Simulation summary

At the PET-MAD-S 1.6 (machine-learned potential) level, Ga4P3N in P6_3mc shows an enthalpy of mixing ΔH_mix from the P63mc end members GaN and GaP of 119.0 meV per atom.

At the LDA level, Ga4PN3 in Cm shows an enthalpy of mixing ΔH_mix from the P63mc end members GaN and GaP of 214.8 meV per atom.